{"compound": "ordered CdS0.75Se0.25", "space_group": "Cm", "method": "GLLB-SC", "calculated band gap [eV]": 1.97}